formula; theory; remark; 0 K thermochemical threshold energy [eV]
Rh(PF3)⁻ formation through loss of neutral CO in DEA to gaseous Rh(CO)(PF3); PBE0-D3(BJ)//ωB97X-D3(BJ); not checked against measurements; 0.36